compound  theory  remark  wetting energy per atom for monolayer 1 (relative to unstrained bulk metal, negative if wetting is favorable) [eV]  differential formation energy per atom of monolayer 2 (reference: unstrained bulk metal) [eV]  differential formation energy per atom of monolayer 3 (reference: unstrained bulk metal) [eV]  first-monolayer wetting energy per unit area relative to the bulk metal (negative = wetting) [J m-2]  cohesive energy per atom of the first monolayer on the substrate, including film–substrate bonding, vs. free atoms (positive = bound) [eV]  E_buried − E_overlayer per film atom, for the first monolayer under the top substrate layer [eV]
pseudomorphic W/Pt(100)  RPBE  the same calculation in r2SCAN+rVV10 missed its lab check on wetting  0.77  -0.01  0.51  1.54  6.89  -1.82
pseudomorphic Ti on Nb(110)  RPBE  the same calculation in r2SCAN+rVV10 missed its lab check on wetting  -0.08  0.02  0.07  -0.16  4.89  0.17